First-principles data

HSE06 gives Pt4ScSr3 (P4/mmm) a calculated band-gap energy of 0.00 eV. PET-OMat-S (machine-learned potential) gives AgSbSe2 (R-3m) a K0 of 57 GPa. rVV10 predicts that carbon diselenide (CSe2) (P4_2/mnm) (pressurized to 0.5 GPa) has a lowest zone-center optical phonon frequency (negative if imaginary) of 37.24 1/cm. LDA gives W2TaC2 (P6_3/mmc) (remark: doubtful: it includes the strain energy of another functional's geometry) an E_f of -0.03 eV/atom. LDA predicts that ZnHgCd3S5 (R3m) has an electron band mass of 0.08 m_e. rVV10 predicts that C3H6O (P2_1/c) (pressurized to 1.5 GPa) (remark: doubtful) has a hole effective mass (harmonic mean over directions) of 5.279 m_e. r2SCAN predicts that TiAl5TaMn2 (Cm) has a unit-cell parameter a of 9.652 Å, a unit cell dimension b of 3.072 Å, a cell length c of 9.231 Å, a volumetric mass density of 6.089 g/cm3, a nearest-neighbor distance averaged over all atoms of 2.532 Å and a lattice parameter β (conventional cell) of 109.3 °. LDA predicts that Zn2N (P4_2/mnm) has an electronic density of states near the Fermi level (within about 0.2 eV) of 0.438 states/eV per atom.